First-principles data

Task: estimate the RPBE result for HBr on the unpassivated, Ti-terminated (111) surface of TiN (coverage 1.08 per nm², reacted: split into Br (on Ti) and H (on Ti), 1 Br-H bond opened) (remark: the same calculation in r2SCAN+rVV10 missed its lab check; the slab's magnetism is unchecked; other products may be lower).
Answer: reactive adsorption energy E_ads vs. gas-phase adsorbate (more negative = stronger binding) -3.79 eV

Task: estimate the r²SCAN result for the Ta-N pair (Ta on Cu's site and interstitial N) in Cu (space group Fm-3m) (108-site supercell) (remark: not checked against measurements).
Answer: binding energy of the lowest-energy configuration found (positive = attractive) 1.361 eV

Q: What does rev-vdW-DF2 give for CHCCHCCCHCO/Ru(10-11)?
A: The net adsorbate charge (Bader partitioning of the electron density) is -1.53 e, the ΔΦ (after minus before adsorption) at one adsorbate per 0.93 nm² is -0.58 eV and the highest harmonic wavenumber of the adsorbate is 3030 cm^-1.

Task: estimate the HSE result for interstitial Ir in beta-Si3N4 (space group P63/m) (net spin 1 μB at charge -2 and 0 μB at charge -3, in a metastable form at charge -3) (remark: one charge is never the lowest (negative U); such energies were too low in their lab check).
Answer: classical (Franck-Condon) emission energy for radiative electron capture at charge -2 0.58 eV, E_abs for electron photoemission to the conduction band from q = -3 (vertical) 2.02 eV, vertical emission energy for radiative capture of a hole by the defect in charge state -3 3.75 eV and Franck-Condon photoionization energy for hole release from charge -2 5.19 eV

Q: What does ωB97M-V/C-PCM//B3LYP-D4 give for Y-O bond breaking by HF(aq) in Y2O3 modeled as an YCl2(H2O)-OY(OH)2(H2O) cluster (3 further explicit waters, etchant at 1 mol/L, an alternative to the lowest path found, a path on which the metal first binds the new group) (remark: this method missed its lab check; the metal has fewer neighbors than in many solids, so may react far more easily than its film; the metal may hold too few waters; ωB97M-V's barriers on metals are below measured ones; forms with a further bridge, which can be much lower, were left out)?
A: The Gibbs free energy of activation ΔG‡ at 25 °C for the greatest climb from the reactants or any previously reached minimum is 69.7 kJ mol⁻¹.

Task: estimate the r2SCAN-D4//ωB97X-D3(BJ) result for the gas-phase dissociative electron attachment e⁻ + SiMe2(CF3) → SiMe2⁻ + CF3 (remark: not checked against measurements).
Answer: 0 K thermochemical threshold energy 2.16 eV

Task: estimate the HSE result for N replacing O in IGZO (InGaZnO4) (space group P2/m, monoclinic) (Ga and Zn ordered in rows, charge 0, spin 1/2, on the O site with 2 Ga and 2 Zn at a mean 2.03 Å, about Cs symmetry, nucleus: O with 1 Zn at 2.00 Å and 3 In at 2.15 to 2.16 Å, 2.93 Å from the atom with the most spin).
Answer: ¹⁷O Fermi contact term -8.62 MHz, ¹⁷O anisotropic HFCC A_aniso (A∥ = A_iso + 2A_aniso) -4.02 MHz, eQV_zz/h at the ¹⁷O nucleus 0.55 MHz, quadrupolar asymmetry parameter ηQ 0.10, spin density integrated over the atom's Voronoi cell 0.021 electrons and l = 0 projected spin population in the atom's PAW sphere 0.001 electrons

Q: What does ωB97M-V//ωB97X-D3(BJ) give for the gas-phase dissociation Rh(OAc)⁺ → Rh + OAc⁺ (rearranged) (remark: not checked against measurements; a ground state's spin is unsure; an atom's spin-orbit lowering may be too small)?
A: The energy change on dissociation at 0 K is 3.56 eV.

Q: What does harmonic transition-state theory on RPBE//rev-vdW-DF2 give for the elementary step AlH2Br* → AlH2* + Br* on the Al-terminated (110) surface of γ-TiAl (remark: a bond is so stretched that an adsorbate may be little more than its pieces)?
A: The log10 k_fwd (s⁻¹) at 200 °C is 8.2, the log10 k_fwd (s⁻¹) at 300 °C is 9.0 and the log10 k_fwd (s⁻¹) at 400 °C is 9.6.

Task: estimate the r2SCAN-D4/SMD//B3LYP-D4 result for Si–Si bond breaking by H3PO4 attack on Si(OH)3-SiH3 in water (cluster model for Si) (3 further explicit waters, etchant at 1 mol/L, associative path) (remark: this method missed its lab check; the change with temperature is unreliable).
Answer: log10 of the Eyring rate constant per bond (s⁻¹) at 80 °C and 1 M etchant -2.4 and log10 of the Eyring rate constant per bond (s⁻¹) at 160 °C and 1 M etchant -1.6

Q: What does optB88-vdW//rev-vdW-DF2 give for the decomposition of adsorbed Ta(NH)F4 to adsorbed Ta(NH)F3 and adsorbed F on the nitrogen-terminated (10-11) face of ε-TaN (remark: the same calculation in rev-vdW-DF2 missed its lab check; the barrier may be too low, as DFT didn't follow the whole path)?
A: The activation energy (Ea) relative to the adsorbed reactant state is 0.19 eV.

Task: estimate the ωB97M-V//r2SCAN+rVV10 result for the reaction Zn(CH3)* + Cl* → Zn vacancy + ZnCl(CH3)(g) at a top Zn atom (originally bonded to 4 Cl) on (100)-oriented δ-ZnCl2 surface (1.82 nm² cell) (remark: not checked against measurements; a state may be metastable).
Answer: etch product desorption energy 1.66 eV

Q: What does PBE0-D3(BJ)//ωB97X-D3(BJ) give for the gas-phase dissociative ionization e⁻ + Si(CH2tBu)(OMe)3 → Si(CH2tBu)(OMe)2⁺ + OCH3 + 2 e⁻ (remark: not checked against measurements)?
A: The 0 K thermochemical threshold energy is 10.62 eV.

Task: estimate the r²SCAN result for an O atom (bonded to 2 In and 1 Ga; to 3 In and 1 Ga without the defect; 2.87 Å from the defect) at an O vacancy holding one H (charge -1; as H on metal; the missing O was bonded to 1 In and 2 Ga; nearest metals In at 1.5 Å, Ga at 1.7 Å, Ga at 2.7 Å, Ga at 3.5 Å and In at 3.7 Å) in amorphous In-Ga-O with In:Ga = 1:1 (remark: not checked against measurements; a learned potential made the glass; metals trap two of the electrons, and in HSE06 such forms are almost never as stable as charge +1; without the cell's charged background, about 0.2 eV higher per unit of positive charge; with the core hole its sign may differ).
Answer: initial-state ΔBE(O 1s) vs. the O mean in the defect-free film -0.55 eV and O 1s binding energy shift in the initial-state approximation, relative to the same atom without the defect -0.21 eV

Q: What does a collision-limit estimate on CCSD(T)//PBE0-D3(BJ) give for the gas-phase reaction GeEt2 → GeEt + Et (remark: not checked against measurements)?
A: The log10(k∞,max/s⁻¹) at 200 °C is -8.5, the log10(k∞,max/s⁻¹) at 300 °C is -3.6 and the log10(k∞,max/s⁻¹) at 400 °C is -0.1.

Q: What does transition-state theory on ωB97M-V//r2SCAN+rVV10 with a CCSD(T) cluster correction give for the reaction PH3(g) + H* → PH2* + H2(g) (exchange with a surface group; the two bonds swap partners) at a surface Si atom on H-covered Si(001)-2×1, strained by −1.5% in its plane (2.29 nm² cell) (remark: not checked against measurements)?
A: The log₁₀ of the rate of crossing the barrier from the gas, per free site, in s⁻¹, at p = 1 Torr and T = 400 °C is -14.3, the log₁₀ of the rate of crossing the barrier from the gas, per free site, in s⁻¹, at p = 1 Torr and T = 600 °C is -10.3, the log₁₀ of the rate of crossing the barrier from the gas, per free site, in s⁻¹, at p = 1 Torr and T = 800 °C is -7.7, the log₁₀ of the rate of crossing the barrier from the gas, per free site, in s⁻¹, at p = 1 Torr and T = 1000 °C is -6.0 and the log k (base 10, s⁻¹) referenced to the adsorbed state, T = 400 °C is -6.5.

Task: estimate the rev-vdW-DF2 result for the decomposition of *CHCC to *CHC and *C over PtSi(011) with Si termination (axis convention b < a < c) (remark: this method missed its lab check; the surface itself rearranges).
Answer: activation energy (Ea) relative to the adsorbed reactant state 2.47 eV

Q: What does DFT-LDA give for antipolar o-HfO2 (Pbca) containing 6.25% Al and 3.12% Ti on a cation basis plus compensating V_O on 1.56% of the O sublattice (stress-free, one quasi-random Hf29Al2TiO63 cell) (remark: not checked against measurements)?
A: The energy referenced to the polar Pca21 structure is -10.2 meV per formula unit.

Task: estimate the RPBE + defect scattering theory result for Mg on Al's site in Al3Zr (space group I4/mmm) (the 4c Al site, D023 structure) (remark: not checked against measurements).
Answer: orientationally averaged specific residual resistivity (dilute limit) 2.69 μΩ cm per at.%

Q: What does r2SCAN+rVV10 give for one CO2 molecule in densified a-SiO2 (at one cell's bottleneck, in a ring of 9 Si and 9 O atoms, centred 1.87 Å from the nearest atom of the undisturbed glass, closest contact O to O 2.25 Å, at the transition state) (remark: the glass is a bond-switching model)?
A: The harmonic wavenumber ν̃ of the 7th highest guest mode in a rigid glass matrix is 220 cm^-1 and the harmonic wavenumber ν̃ of the 8th highest guest mode in a rigid glass matrix is 170 cm^-1.

Task: estimate the r2SCAN+rVV10 result for atomic bromine adsorbed on the clean (111) facet of Rh (coverage 1.01 per nm²).
Answer: shortest bond from adsorbate Br to surface Rh 2.53 Å

Task: estimate the r2SCAN+rVV10 result for an unsupported (111) nanosheet comprising 5 cationic layers of orthorhombic Pca21-Hf0.5Zr0.5O2 (polar axis c, Hf and Zr in alternate planes, bare) (remark: not checked against measurements).
Answer: ⟨dM–O⟩ for μ_2-O at the positive polar surface 2.05 Å, mean Bader partial charge on oxygen atoms bridging 2 cations at the face toward which the polarization points -1.30 e, ⟨dM–O⟩ for μ_3-O at the positive polar surface 2.15 Å, mean Bader partial charge on oxygen atoms bridging 3 cations at the face toward which the polarization points -1.34 e, ⟨dM–O⟩ for μ_4-O at the positive polar surface 2.18 Å and mean Bader partial charge on oxygen atoms bridging 4 cations at the face toward which the polarization points -1.35 e

Task: estimate the DFT-LDA result for polar o-Hf0.5Zr0.5O2 with 3.12% of the cations replaced by Si (stress-free, one quasi-random Zr16Hf15SiO64 cell, single domain, axis 1 the long one and 3 along the polarization as counted from fluorite) (remark: not checked against measurements).
Answer: e33 -1.45 C m⁻², e31 -1.18 C m⁻², e32 -1.48 C m⁻², e15 -0.12 C m⁻² and e24 0.77 C m⁻²

Task: estimate the a collision-limit estimate on PBE0-D3(BJ) with Lindemann falloff result for the gas-phase reaction SiI3CH3 → SiI2CH3 + I (remark: not checked against measurements).
Answer: log10 of an upper bound on the rate constant in s⁻¹ at 300 °C, in 100 Pa of N2 -8.7